{"formula": "CaBiFeO5", "sg": "P2_1/c", "xc": "hybrid DFT (HSE06)", "calculated VBM–CBM gap [eV]": 2.23}
{"formula": "Sr2SmCu2NbO8", "sg": "I4/mcm", "xc": "hybrid DFT (HSE06)", "remark": "4f levels left out", "calculated VBM–CBM gap [eV]": 2.59}
{"formula": "BaSrInNbO6", "sg": "F-43m", "xc": "hybrid DFT (HSE06)", "calculated VBM–CBM gap [eV]": 5.18}
{"formula": "K2PdAt4", "sg": "P4/mmm", "xc": "hybrid DFT (HSE06)", "calculated VBM–CBM gap [eV]": 0.92}